AlN in the flat-layer P6_3/mmc-type hexagonal structure (planarity imposed), with Zn on 8.33% and Zr on 8.33% of cation sites, ε<sub>xx</sub> = ε<sub>yy</sub> = 0% referred to the wurtzite phase's (0001) plane, one SQS realization, Al<sub>40</sub>Zn<sub>4</sub>Zr<sub>4</sub>N<sub>48</sub> by r2SCAN meta-GGA (remark: not checked against measurements) -> a 3.169 Å, unit-cell dimension along the c axis 4.564 Å
hydroxylated m-ZrO<sub>2</sub>(001) with 7.5 bridging OH per nm², reaction O-Ti(OiPr)3* + H2O → O-Ti(OH)(OiPr)2* + iPrOH (co-reactant's ligand exchange; following O-H* + Ti(OiPr)4 → O-Ti(OiPr)3* + iPrOH; the grafted Ti is bonded to two O and one OH of the surface), in-plane supercell area of 1.07 nm² by RPBE//r²SCAN+rVV10 (remark: r2SCAN+rVV10 missed its lab check on barriers; a lower path may exist; the barrier may be largely the molecule's release from another site) -> barrier height ΔE‡ referenced to the adsorbed reactant state 1.51 eV, transition-state energy relative to the separated reactants 1.19 eV, E(TS) − E(adsorbed products) 1.05 eV
diamond cubic Si (Fd-3m), Au on Si's site next to interstitial vanadium (V, which isn't a vacancy), charge 0, spin 1, about C3v symmetry, nucleus: Si with 4 Si at 2.35 to 2.36 Å, 8.22 Å from the atom with the most spin, mean of 3 alike by DD-PBE0 on HSE06 geometries (remark: the isotropic part lacks core polarization) -> ²⁹Si Fermi contact term 4.36 MHz, b(²⁹Si) (A∥ = a + 2b) 0.96 MHz
amorphous indium gallium zinc oxide with an atomic ratio of In:Ga:Zn = 1:1:2, Zn atom (bonded to 4 O at 1.92 to 2.00 Å), quenched structure 8, no defects by LAK on r²SCAN geometries (remark: such values missed their lab check; a learned potential made the glass; the sign means little, as η is near 1) -> ⁶⁷Zn quadrupole coupling C_Q (eQV_zz/h) 14.1 MHz
the reaction Me-amd* → CH3NC(CH3)NCH2* + H* on Al/Cu-terminated η2-CuAl(001) (axes b < c < a), Me-amd: N,N'-dimethylacetamidinate by harmonic transition-state theory on rev-vdW-DF2 (remark: this method missed its lab check on barriers) -> log₁₀ of the forward rate constant k<sub>f</sub> (s⁻¹) at 200 °C -3.4, log₁₀ of the forward rate constant k<sub>f</sub> (s⁻¹) at 300 °C -0.6, log₁₀ of the forward rate constant k<sub>f</sub> (s⁻¹) at 400 °C 1.3, 300 °C reverse rate constant per site at unit coverages, log10(k/s⁻¹) 0.2
the reaction N2H4* → NH2NH* + H* on Mo(321) precovered with 3.0 (CH3)3CN per nm², 1.67 nm² cell by harmonic transition-state theory on rev-vdW-DF2 (remark: this method missed its lab check on clean surfaces' barriers; the layer rearranges into a lower form than its reference; the layer has a lower arrangement that the search missed; the search may have missed a lower arrangement of the layer) -> 300 °C reverse rate constant per site at unit coverages, log10(k/s⁻¹) -0.6
the aqueous cleavage of the Zr-N bond of ZrF3-NH2 (a cluster model of the oxidised surface of a nitride of Zr) by F⁻, 3 further explicit waters, etchant at 1 mol/L, a path on which the metal first binds the new group by LC-ωPBE-D3(BJ)/SMD//B3LYP-D4 (remark: this method missed its lab check; the metal has fewer neighbors than in many solids, so may react far more easily than its film; the metal may hold too few waters; ωB97M-V's barriers on metals are below measured ones) -> Gibbs free energy barrier at 25 °C (largest rise from the reactants or any preceding minimum) 53.8 kJ/mol, log10 of the reaction rate per bond in 1/s from the Eyring equation at 25 °C with 1 M etchant 3.4
Co(0001) with a single adatom, reaction Co(hfac)* + Hhfac(g) → Co(hfac)2* + 0.5 H2(g) at the added Co atom (originally bonded to 3 Co), surface area of 1.31 nm² per cell by r²SCAN+rVV10 (remark: not checked against measurements; a state may be metastable; crowded by its periodic images) -> energy change on ligand uptake -2.72 eV
the reaction Al(CH3)* → Al* + CH3* on Al-terminated Al3Ti(110) precovered with 5.7 Al(CH3) per nm², 1.4 nm² cell by harmonic transition-state theory on r²SCAN+rVV10//rev-vdW-DF2 (remark: the same calculation in rev-vdW-DF2 missed its lab check on clean surfaces' barriers; the layer rearranges into a lower form than its reference; the layer has a lower arrangement that the search missed; the barrier may be too high, as the path starts above the reactants' lowest state; the saddle has no imaginary mode on a rigid slab; the search may have missed a lower arrangement of the layer) -> 300 °C reverse rate constant per site at unit coverages, log10(k/s⁻¹) 5.5
amorphous In-Ga-O with In:Ga = 1:2, Ga atom (bonded to 5 O; 2.98 Å from the defect) at interstitial H (charge +1; as a hydroxyl; nearest metals Ga at 2.3 Å, Ga at 2.5 Å, Ga at 2.6 Å, In at 2.8 Å and In at 2.9 Å) by r2SCAN meta-GGA (remark: such values missed their lab check; a learned potential made the glass) -> ⁷¹Ga C_Q 14.7 MHz, quadrupolar asymmetry 0.27
bare (010) face of beta-Ga<sub>2</sub>O<sub>3</sub>, F atom (in F3Si; bonded to Si, and to Ga of the surface) of reacted SiF4 (split into F3Si (on Ga and O) and F (on Ga)), surface concentration Γ = 0.73 nm⁻² by PBEsol ΔSCF on r²SCAN+rVV10 geometries (remark: its lab check passed, but had no case like this; the surface is metastable, as it has a lower form; other products may be lower) -> BE(F 1s) relative to E<sub>vac</sub> of the surface prior to adsorption (single-line experimental calibration) 693.69 eV
amorphous Al<sub>2</sub>O<sub>3</sub> capped with amorphous ZrO<sub>2</sub>, Zr atom (bonded to 1 H at 2.01 Å and 7 O at 2.08 to 2.48 Å; bonded to the added H; 4.9 Å into the amorphous ZrO2 from the interface) at interstitial H (charge -1; 5.2 Å into the amorphous ZrO2 from the interface) in a stack by PBEsol ΔSCF on HSE06 geometries (remark: atoms' shifts narrowly missed their lab check; one small model of the interface; includes a wider rearrangement of the stack) -> Zr 3d core-level shift (CLS) referenced to the same atom in the defect-free cell -0.29 eV, Zr 3d initial-state shift referenced to the same atom without the defect -0.15 eV, final-state contribution to the Zr 3d core-level shift relative to the same atom without the defect -0.14 eV
OH⁻-induced Si–Si bond breaking in water at a Si(OH)-Si vertex of the H-passivated Si10 cage mimicking Si(111), microsolvated by 3 extra waters, 1 mol/L etchant, associative route by PBE0-D3(BJ)/SMD//B3LYP-D4 (remark: this method missed its lab check; the change with temperature is unreliable) -> log10 of the reaction rate per bond in 1/s from the Eyring equation at 80 °C with 1 M etchant 3.0
gaseous Ti(NH2)3, name: triamidotitanium by binary-encounter-Bethe (BEB) theory on G0W0 levels//ωB97X-D3(BJ) (remark: not checked against measurements) -> maximum total electron-impact ionization cross section 13.3 Å², electron energy at the ionization cross section maximum 76 eV
polar orthorhombic (Pca21) Hf0.5Zr0.5O2 with Ho on 18.8% of the cation sites and compensating vacancies on 4.69% of the O sites, stress-free, one quasi-random Hf13Zr13Ho6O61 cell by DFT (PBEsol) (remark: not checked against measurements; the polar phase is strongly distorted; a more distorted form of the stress-free polar phase is lower) -> direction-averaged optical permittivity 5.09
gaseous SiH(NEt2)2, name: bis(diethylamido)hydridosilicon by G0W0@ωB97X-D3(BJ)//ωB97X-D3(BJ) (remark: not checked against measurements) -> binding energy of occupied level 7 counted down from the HOMO, degenerate levels counted once 12.3 eV, binding energy of occupied level 8 counted down from the HOMO, degenerate levels counted once 12.5 eV, binding energy of occupied level 9 counted down from the HOMO, degenerate levels counted once 12.7 eV, binding energy of occupied level 10 counted down from the HOMO, degenerate levels counted once 13.0 eV, binding energy of occupied level 11 counted down from the HOMO, degenerate levels counted once 13.3 eV, binding energy of occupied level 12 counted down from the HOMO, degenerate levels counted once 13.9 eV